When Y1 Zr2 (P6/mmm) (species: H2) is calculated with r2SCAN, the energy release (−ΔE) on reactive uptake of H$_{2}$ is 2.40 eV per molecule and the first-step H$_{2}$ uptake by mass is 0.74 %.
We ran r2SCAN on Cr2 La3 O12 Ru2 Sr1 (P1) (species: H2) and found that its energy release (−ΔE) on reactive uptake of H$_{2}$ is 1.61 eV per molecule and its first-step H$_{2}$ uptake by mass is 0.30 %.